DFT results

According to r2SCAN meta-GGA, Ca2Si3 (Cmcm, No. 63) has a reflectance at 450 nm of 35 %, a reflectance at 550 nm of 23 %, a reflectance at 633 nm of 38 % and a reflectance at 650 nm of 41 %.
According to r2SCAN meta-GGA, Sc4ZrPd (P4/mmm) has a reflectance at 450 nm of 44 %, a reflectance at 550 nm of 49 %, a reflectance at 633 nm of 56 % and a reflectance at 650 nm of 57 %.
At the r2SCAN meta-GGA level, SrLa2MgRu (P4/mmm, No. 123) shows a reflectance at 450 nm of 46 %, a reflectance at 550 nm of 52 %, a reflectance at 633 nm of 57 % and a reflectance at 650 nm of 58 %.
According to r2SCAN+rVV10, Sc6Sn2BiTe3 (C2/m) has a reflectance at 450 nm of 39 %, a reflectance at 550 nm of 41 %, a reflectance at 633 nm of 42 % and a reflectance at 650 nm of 42 %.
According to r2SCAN meta-GGA, In4Ga4Sn (I4/mmm, No. 139) has a reflectance at 450 nm of 90 %, a reflectance at 550 nm of 88 %, a reflectance at 633 nm of 89 % and a reflectance at 650 nm of 89 %.
At the r2SCAN meta-GGA level, Ta6Mo5Sn (Immm, No. 71) shows a reflectance at 450 nm of 53 %, a reflectance at 550 nm of 55 %, a reflectance at 633 nm of 59 % and a reflectance at 650 nm of 59 %.
At the r2SCAN meta-GGA level, Au8In2Bi (P-1, No. 2) shows a reflectance at 450 nm of 64 %, a reflectance at 550 nm of 70 %, a reflectance at 633 nm of 74 % and a reflectance at 650 nm of 75 %.
At the r2SCAN meta-GGA level, NbAg4Zn5 (P4/mmm, No. 123) shows a reflectance at 450 nm of 59 %, a reflectance at 550 nm of 63 %, a reflectance at 633 nm of 60 % and a reflectance at 650 nm of 62 %.
At the r2SCAN meta-GGA level, HfTiZn2In (Amm2, No. 38) shows a reflectance at 450 nm of 48 %, a reflectance at 550 nm of 52 %, a reflectance at 633 nm of 54 % and a reflectance at 650 nm of 54 %.
At the r2SCAN meta-GGA level, YPt2Si (Pnma, No. 62) shows a reflectance at 450 nm of 48 %, a reflectance at 550 nm of 51 %, a reflectance at 633 nm of 50 % and a reflectance at 650 nm of 50 %.
At the r2SCAN meta-GGA level, Ir2CrAl (P4/mmm, No. 123) shows a reflectance at 450 nm of 58 %, a reflectance at 550 nm of 52 %, a reflectance at 633 nm of 55 % and a reflectance at 650 nm of 55 %.
According to r2SCAN meta-GGA, FeRh5Zn4 (P4/mmm) has a reflectance at 450 nm of 55 %, a reflectance at 550 nm of 52 %, a reflectance at 633 nm of 53 % and a reflectance at 650 nm of 53 %.
According to r2SCAN meta-GGA, Ba2Pd4SnSb3 (P-4m2, No. 115) has a reflectance at 450 nm of 25 %, a reflectance at 550 nm of 48 %, a reflectance at 633 nm of 61 % and a reflectance at 650 nm of 62 %.
According to r2SCAN meta-GGA, UOs2 (Fd-3m) has a reflectance at 450 nm of 59 %, a reflectance at 550 nm of 61 %, a reflectance at 633 nm of 64 % and a reflectance at 650 nm of 65 %.
At the r2SCAN meta-GGA level, SrPd2SbAs (I4/mmm, No. 139) shows a reflectance at 450 nm of 37 %, a reflectance at 550 nm of 46 %, a reflectance at 633 nm of 48 % and a reflectance at 650 nm of 50 %.
At the r2SCAN meta-GGA level, Sc3Ni3Al (Cmcm, No. 63) shows a reflectance at 450 nm of 49 %, a reflectance at 550 nm of 49 %, a reflectance at 633 nm of 52 % and a reflectance at 650 nm of 53 %.